| Crystal | Space group | System | Functional | Remark | Result |
|---|---|---|---|---|---|
| ordered Hf₀.₅Ti₀.₅O₂ | R3̄m, No. 166 | - | DFT-r2SCAN | - | directionally averaged hole effective mass (harmonic mean) 0.648 mₑ |
| GeScSbSe₂Te₂ | I4̄m2, No. 119 | +1.2% [001] uniaxial strain | DFT-PBE | doubtful | density of electronic states g(E) within roughly 0.2 eV on either side of the Fermi level 0.170 states/eV per atom |
| CuPt-ordered Ga₀.₅Al₀.₅As | R3m, No. 160 | -4.5% [0001] uniaxial strain | MACE-MPA-0 (machine-learned potential) | - | lowest zone-center optical phonon frequency (negative if imaginary) 68.87 cm⁻¹ |
| Al₁₀MnTa | P312, No. 149 | - | DFT (LDA) | - | V/N 14.6 Å^3/atom |